Within r2SCAN+rVV10, Zr₂CBi₂ [R3̄m, #166] is found to have a L* value of 80, a CIELAB a* of -1, a yellowness (b*) of 4 and a C*ab of 4.

Within r²SCAN, Ga₃Cu₈Mg [P3m1, #156] is found to have a L* value of 89, a CIELAB a* of 0.00, a yellowness (b*) of 6 and a C*ab of 6.

ZrRu2RhB [P4/mmm] was studied in r²SCAN, where its L* value equals 75, its CIELAB a* equals 2, its yellowness (b*) equals -7 and its C*ab equals 8.

Within r²SCAN, Ru₄Hf₃P₄ [Immm, #71] is found to have a L* value of 75, a CIELAB a* of 1, a yellowness (b*) of 2 and a C*ab of 3.

Within r²SCAN, La6YAg5 [Cmmm] is found to have a L* value of 82, a CIELAB a* of -1, a yellowness (b*) of 10 and a C*ab of 10.

Al₄TiZr [F4̄3m, #216] was studied in r²SCAN, where its L* value equals 80, its CIELAB a* equals -3, its yellowness (b*) equals 3 and its C*ab equals 4.

Ti4C2ON [P2/m] was studied in r²SCAN, where its L* value equals 64, its CIELAB a* equals 11, its yellowness (b*) equals 4 and its C*ab equals 12.

Be₃Nb [R3̄m, #166] was studied in r²SCAN, where its L* value equals 77, its CIELAB a* equals 1, its yellowness (b*) equals 0.00 and its C*ab equals 1.

Within r²SCAN, CuPd₄Ba₂Ge₃ [P4̄m2, #115] is found to have a L* value of 77, a CIELAB a* of -1, a yellowness (b*) of 15 and a C*ab of 15.

La2Rh2In [Immm] was studied in r²SCAN, where its L* value equals 75, its CIELAB a* equals 2, its yellowness (b*) equals 0.00 and its C*ab equals 2.

NiYbB₄ [Pbam, #55] was studied in r²SCAN, where its L* value equals 70, its CIELAB a* equals 5, its yellowness (b*) equals 3 and its C*ab equals 6.

Within r²SCAN, Nb₆CP₂ [P2₁/c, #14] is found to have a L* value of 79, a CIELAB a* of 1, a yellowness (b*) of 1 and a C*ab of 1.